{"formula": "CoCaSi", "sg": "P4/nmm, #129", "xc": "PBEsol+SOC", "density of states within about 0.4 eV of the Fermi level [states/eV per atom]": 0.634}
{"formula": "post-perovskite calcium iridate", "xc": "DFT-HSE06", "formation energy [eV/atom]": -1.72}
{"formula": "RuFeSrBaO6", "sg": "F-43m, #216", "case": "1/1 SL", "xc": "PBEsol+DMFT", "remark": "not the ground state", "largest lasting moment of a d shell in the paramagnet [μB]": 4.617, "largest instantaneous moment of a d shell [μB]": 4.655}
{"formula": "TaZrCrC3", "sg": "Imm2, #44", "xc": "DFT-PBEsol", "formation energy [eV/atom]": -0.40}